First-principles data

r²SCAN+rVV10 run on Ag2GeTe2Se (141) (space group No. 44) finished: surface energy = 0.36 J/m2
r2SCAN run on pyrite-type palladium diantimonide finished: bulk modulus = 96 GPa